Compound & Space group & Theory & Calculated E_gap [eV] \\
\hline
rhombohedral AlFeN4ScV & R3m, No. 160 & DFT (r2SCAN) & 0.0 \\
LiMo4Co5Ge5 & I-4 & hybrid DFT (HSE06) & 1.2 \\
Ni2HfZrS6 & R3 & r2SCAN+rVV10 & 1.2 \\
tetragonal CrO6OsSr2 & P4/mcc, No. 124 & r2SCAN+U & 0.8 \\
rhombohedral CdMgSeTe & R3m, No. 160 & hybrid DFT (HSE06) & 1.8 \\
tetragonal CoMgPt2 & P4/mmm, No. 123 & DFT (PBEsol) & 0.0 \\
tetragonal GaO6TaTi & P-421m, No. 113 & r2SCANh & 3.9 \\
GaAlB2O6 & C2/c & DD-RSH-CAM with spin-orbit coupling & 8.9 \\
hexagonal CsF3Ni & - & DFT (r2SCAN) & 3.2 \\
monoclinic Hf2NNi5 & Pm, No. 6 & DFT (r2SCAN) & 0.0 \\
anti-Ruddlesden-Popper Ba4OSb2 & I4/mmm, No. 139 & hybrid DFT (HSE06) & 1.2 \\
MnPd4 & I4/m & DFT (r2SCAN) & 0.0 \\